DFT results

formula  symmetry  case  theory  remark  result
tetragonal Cu8Ge  I4/mmm, no. 139  (100) surface, 15.3 Å slab  DFT (PBEsol)  -  work function 4.44 eV
monoclinic Ba2Sc2O2Te3  C2/m, no. 12  -  DFT (PBEsol)  doubtful  hole mass (harmonic mean over directions) 0.315 m_e
tetragonal Ti5PdSb2  I4/mcm, no. 140  (100) surface, 10.4 Å slab  r2SCAN+SOC  -  work function 4.27 eV
rhombohedral SrSnF6  R-3, no. 148  gallium on the tin site (Ga(Sn)), substituted fraction x = 1/4  r2SCAN meta-GGA  -  calculated widest gap near the Fermi level 6.372 eV; calculated gap between filled and empty levels 0.000 eV